Calculated properties

Within r2SCAN, Cu on Ga's site at the Ga core of the Frank partial of vacancy type in GaAs (F-43m) (Burgers vector 1/3⟨111⟩, line along ⟨110⟩, fault plane (111), lowest core structure found, one defect per 16.0 Å of line) (remark: not checked against measurements) is found to have a charge transition level ε(0/-2) at the dislocation core, relative to the bulk VBM of 0.61 eV, a charge transition level ε(+1/0) in the bulk, relative to the VBM of 0.01 eV, a charge transition level ε(0/-1) in the bulk, relative to the VBM of 0.12 eV and a charge transition level ε(-1/-2) in the bulk, relative to the VBM of 0.40 eV.
Cu-on-In substitution at the P-core perfect 60° dislocation of cubic indium phosphide (InP) (No. 216) (Burgers vector 1/2⟨110⟩, line along ⟨110⟩, glide plane (111), core structure: glide set, with a 5/7 ring and a single period, one defect per 16.7 Å of line) was studied in r2SCAN (remark: not checked against measurements), where its charge transition level ε(0/-1) in the bulk, relative to the VBM equals 0.20 eV and its charge transition level ε(-1/-2) in the bulk, relative to the VBM equals 0.51 eV.